DFT (PBEsol) predicts that InGaAu$_2$S$_6$ (P1, #1) has an energy of mixing ΔE$_{mix}$ (reference states: InAuS$_3$ and GaAuS$_3$, both in space group Cc) of -1.610 meV/atom.